DFT results

Q: What does PET-OMat-S (machine-learned potential) give for a neutral Ge vacancy (next to 3 Si and 1 Sn) in SnGe5Si8 [Cm] (42-atom cell, from the pure elements)?
A: The defect formation energy is 1.78 eV.